the gas-phase reaction Hf(CH3O)(MeCp)2(CH3) + C6H5OH → Hf(OC6H5)(MeCp)2(CH3) + CH3OH, second reactant: a molecular model of a phenolic hydroxyl; surface modeled: an oxidised carbon mask, or a resist by PW6B95-D3(BJ)//ωB97X-D3(BJ) (remark: not checked against measurements) => 298 K activation enthalpy for the singlet channel measured from the separated-reactant asymptote -6.0 kJ/mol
the gas-phase ligand exchange Cu(acac)2 + SiH2Cl2 → CuH(acac) + SiHCl2OC(CH3)(CHC(CH3)(O)), acac: acetylacetonate by PBE0-D3(BJ)//ωB97X-D3(BJ) (remark: not checked against measurements; the saddle lies below the separated products) => activation enthalpy ΔH‡ at 298 K for the doublet pathway from isolated reactants 43.5 kJ/mol
gas-phase reaction Hf(OiPr)4 → HfH(OiPr)3 + Me2CO by ωB97M-V//PBE0-D3(BJ) (remark: not checked against measurements; the saddle lies below the separated products) => ΔH‡ (298 K), one step 175.4 kJ/mol, GTS − G_reactants at 298 K and 1 bar, single step 181 kJ/mol, GTS − G_reactants at 500 K and 1 bar, single step 184 kJ/mol, GTS − G_reactants at 700 K and 1 bar, single step 186 kJ/mol
gas-phase oxidative addition of NH3 to IrCl(CO)2 to form IrH(NH2)Cl(CO)2 by PW6B95-D3(BJ)//ωB97X-D3(BJ) (remark: the same calculation in ωB97M-V missed its lab check on activation energies) => 298 K activation enthalpy for the singlet channel measured from the separated-reactant asymptote 17.8 kJ/mol
gas-phase reaction Mo(OEt)6 → MoH(OEt)5 + MeCHO by PBE0-D3(BJ) (remark: not checked against measurements) => ΔH‡ (298 K), one step 183.2 kJ/mol, ΔS^‡ for one step at 298 K, 1 bar -2 J/(mol K)
gas-phase reaction Hf(OtBu)4 + NH3 → Hf(NH2)(OtBu)3 + tBuOH by ωB97M(2)//PBE0-D3(BJ) (remark: not checked against measurements; the saddle lies below the separated products; the barrier from the reactants' complex may be much higher) => Δ‡H (one step, 298 K, from separated reactants) 32.9 kJ/mol
gas-phase reaction Si(OEt)4 → Si(OH)(OEt)3 + C2H4 by PBE0-D3(BJ) (remark: not checked against measurements) => ΔH‡ (298 K), one step 257.9 kJ/mol, ΔS^‡ for one step at 298 K, 1 bar 18 J/(mol K)
gas-phase reaction Si(OtBu)4 → Si(OH)(OtBu)3 + Me2C=CH2 by ωB97M-V//PBE0-D3(BJ) (remark: not checked against measurements) => ΔH‡ (298 K), one step 231.7 kJ/mol, GTS − G_reactants at 298 K and 1 bar, single step 224 kJ/mol, GTS − G_reactants at 500 K and 1 bar, single step 220 kJ/mol, GTS − G_reactants at 700 K and 1 bar, single step 215 kJ/mol
gas-phase reaction HfEt4 + H2S → HfEt3(SH) + C2H6 by ωB97M-V//PBE0-D3(BJ) (remark: not checked against measurements; the barrier from the reactants' complex may be much higher) => Δ‡H (one step, 298 K, from separated reactants) 11.2 kJ/mol, Δ‡G (one step, 298 K, 1 bar, from separated reactants) 62 kJ/mol, Δ‡G (one step, 500 K, 1 bar, from separated reactants) 95 kJ/mol, Δ‡G (one step, 700 K, 1 bar, from separated reactants) 128 kJ/mol
gas-phase reaction Y(OEt)3 → YH(OEt)2 + MeCHO by PBE0-D3(BJ) (remark: not checked against measurements; the saddle lies below the separated products) => ΔH‡ (298 K), one step 150.3 kJ/mol, ΔS^‡ for one step at 298 K, 1 bar -17 J/(mol K)
the gas-phase ligand exchange RhCl(CO)2 + SiH2I2 → RhI(CO)2 + SiH2ClI by ωB97M-V//ωB97X-D3(BJ) (remark: not checked against measurements; the saddle lies below the separated products) => 298 K activation enthalpy for the singlet channel measured from the separated-reactant asymptote -61.7 kJ/mol
gas-phase reaction Al(N(CH3)2)2(dmap) → Al(CH3N(CH2)CH2CH(CH3)O)(N(CH3)2) + HN(CH3)2, dmap: 1-dimethylamino-2-propoxide by PBE0-D3(BJ) (remark: the same calculation in ωB97M-V missed its lab check on main-group barriers; the saddle lies below the separated products) => enthalpy of activation at 298 K for a single step 159.3 kJ/mol, activation entropy ΔS‡ at 298 K, 1 bar, one step -9 J/(mol K)
gas-phase reaction cyclo[C(CH(CH3)2)CH2CH2CH(CH3)CH2CH] → cyclo[C(CH(CH3)2)CHCH2CH(CH3)CHCH] + H2 by rev-vdW-DF2//PBE0-D3(BJ) (remark: the same calculation in ωB97M-V missed its lab check on main-group barriers) => enthalpy of activation at 298 K for a single step 217.9 kJ/mol
gas-phase reaction Zr(CH3O)(MeCp)2(CH3) → Zr(cyclo[C(CH2)CHCHCHCH])(MeCp)(CH3) + CH3OH by PBE0-D3(BJ) (remark: the same calculation in ωB97M-V missed its lab check on main-group barriers; the saddle lies below the separated products) => enthalpy of activation at 298 K for a single step 177.0 kJ/mol, activation entropy ΔS‡ at 298 K, 1 bar, one step -26 J/(mol K)
gas-phase conversion of SiH2Cl2 to SiH2ClSiCl3 via silylation by SiHCl3 with release of HCl by PW6B95-D3(BJ)//ωB97X-D3(BJ) (remark: not checked against measurements) => 298 K activation enthalpy for the singlet channel measured from the separated-reactant asymptote 244.3 kJ/mol
gas-phase reaction HfI4 + SiH3OH → Hf(OSiH3)I3 + HI, second reactant: a molecular model of a lone silanol, in its smallest model; surface modeled: silica by PBE0-D3(BJ)//ωB97X-D3(BJ) (remark: not checked against measurements) => 298 K activation enthalpy for the singlet channel measured from the separated-reactant asymptote -4.6 kJ/mol
formation of Nb((CH3)3CNH)(N(CH3)2)3(OH) from Nb((CH3)3CN)(N(CH3)2)3 and H2O in the gas phase by r2SCAN-D4//ωB97X-D3(BJ) (remark: not checked against measurements) => 298 K activation enthalpy for the singlet channel measured from the separated-reactant asymptote 9.8 kJ/mol
the gas-phase reaction Al(dmap)Cl2 → Al(CH3N(CH2)CH3)Cl2 + CH3CHO, dmap: 1-dimethylamino-2-propoxide by CCSD(T)//PBE0-D3(BJ) (remark: the same calculation in ωB97M-V missed its lab check on main-group barriers; the saddle lies below the separated products) => enthalpy of activation at 298 K for a single step 269.9 kJ/mol
gas-phase reaction Hf(tBu)(NMe2)3 → HfH(NMe2)3 + Me2C=CH2 by CCSD(T)//PBE0-D3(BJ) (remark: not checked against measurements) => ΔH‡ (298 K), one step 144.2 kJ/mol
gas-phase reaction W(OiPr)6 + NH3 → W(NH2)(OiPr)5 + iPrOH by r2SCAN-D4//PBE0-D3(BJ) (remark: not checked against measurements; the barrier from the reactants' complex may be much higher) => Δ‡H (one step, 298 K, from separated reactants) 112.5 kJ/mol
gas-phase reaction Si(NEt2)4 + H2S → Si(NEt2)3(SH) + HNEt2 by PBE0-D3(BJ) (remark: not checked against measurements; the barrier from the reactants' complex may be much higher) => Δ‡H (one step, 298 K, from separated reactants) 164.6 kJ/mol, Eyring activation entropy of one step at 298 K and 1 bar, with separated reactants as reference -179 J/(mol K)
gas-phase reaction HCl + Si(CH3)(OSiH3)3 → CH4 + SiCl(OSiH3)3, second reactant: a molecular model of a methyl; surface modeled: a low-k organosilicate by PBE0-D3(BJ)//ωB97X-D3(BJ) (remark: not checked against measurements) => 298 K activation enthalpy for the singlet channel measured from the separated-reactant asymptote 144.8 kJ/mol
the gas-phase reaction Ti(vinyl)(NMe2)3 → TiH(NMe2)3 + C2H2 by CCSD(T)//PBE0-D3(BJ) (remark: not checked against measurements) => ΔH‡ (298 K), one step 198.4 kJ/mol
abstraction reaction AlH(CH3)2 + Cl → AlH(CH2)(CH3) + HCl in the gas phase by ωB97M-V//ωB97X-D3(BJ) (remark: this method missed its lab check on activation energies; the saddle lies below the separated products) => activation enthalpy ΔH‡ at 298 K for the doublet pathway from isolated reactants -39.3 kJ/mol